Ta substituting for Co at the coincidence interface of Si-terminated CoSi2(111) with Ta-terminated WC-type TaN(0001), one solute atom per 0.86 nm², matched at 7:12 surface cells, rotated by 10.9°, TaN strained by -2.2% and -2.2%; RPBE (remark: not checked against measurements; an idealized interface, with no sites tried inside the TaN); segregation energy from its most stable form, off the lattice sites beside an empty Co site, in bulk CoSi2 (negative if bound) (most stable site) -1.55 eV
Mo replacing Co at the coincident-site interface formed by Si-terminated CoSi₂(111) and Ru(0001), one solute atom per 0.86 nm², with Ru strained 2% and 2% to fit a 7:13 surface-cell match at 5.2° rotation; PBEsol (remark: not checked against measurements; an idealized interface, with no sites tried inside the Ru); segregation energy from its most stable form, off the lattice sites beside an empty Co site, in bulk CoSi2 (negative if bound) (most stable site) -1.61 eV